Q: What does r²SCAN give for KLa2NbO6 [C2/m, #12]?
A: The electronic dielectric constant is 3.88, the ionic dielectric constant is 10.7, the index of refraction is 1.97, the birefringence δ is 0.041, the sub-bandgap reflectance is 0.107 and the optical polarizability is 18.5 Å³ per formula unit.

Task: estimate the r²SCAN result for Mg2GeS4 [I-42m, #121] (at T = 600 K).
Answer: κ_lat 3.1 W/(m K), monoisotopic lattice thermal conductivity 3.2 W/(m K), lattice thermal conductivity at a crystallite size of 100 nm 2.4 W/(m K), phononic thermal diffusivity 1.9 mm²/s, heat capacity at constant volume (C_v) 1.66 MJ/(m³ K) and heat-capacity-weighted anharmonic linewidth (% of frequency) 3.0